reaction RhCp(CO)2(g) → Rh(s) + 5/2 C2H2(g) + 2 CO(g)
functional: RPBE//rev-vdW-DF2
remark: this method missed its lab check, putting depositions too far uphill
electronic reaction energy: 6.19 eV
reaction free energy with each gas at 1 bar (200 °C): 3.27 eV
reaction free energy with each gas at 1 bar (300 °C): 2.73 eV
reaction free energy with each gas at 1 bar (400 °C): 2.19 eV

gas-to-solid reaction forming one Ru(s) from RuF5(g) and 5/2 H2O(g), with 5/4 O2(g) and 5 HF(g) as by-products
functional: RPBE//rev-vdW-DF2
remark: this method missed its lab check, putting depositions too far uphill
electronic reaction energy: 1.74 eV
reaction free energy with each gas at 1 bar (200 °C): -0.02 eV
reaction free energy with each gas at 1 bar (300 °C): -0.35 eV
reaction free energy with each gas at 1 bar (400 °C): -0.69 eV

reaction 2 MoOF4(g) + B2H6(g) → Mo(s) + MoO2F2(g) + 2 BF3(g) + 3 H2(g)
functional: optB88-vdW//rev-vdW-DF2
remark: this method missed its lab check, putting depositions too far uphill
electronic reaction energy: -4.01 eV
reaction free energy with each gas at 1 bar (200 °C): -6.05 eV
reaction free energy with each gas at 1 bar (300 °C): -6.41 eV
reaction free energy with each gas at 1 bar (400 °C): -6.77 eV

reaction Ir(EtCp)(chd)(g) + 9/2 CH3CH(CH3)OH(g) → Ir(s) + 9/2 CH3C(CH3)O(g) + 13/2 C2H4(g), chd: 1,3-cyclohexadiene
functional: r2SCAN+rVV10//rev-vdW-DF2
remark: this method missed its lab check, putting depositions too far uphill
electronic reaction energy: 4.96 eV
reaction free energy with each gas at 1 bar (200 °C): -0.60 eV
reaction free energy with each gas at 1 bar (300 °C): -1.62 eV
reaction free energy with each gas at 1 bar (400 °C): -2.63 eV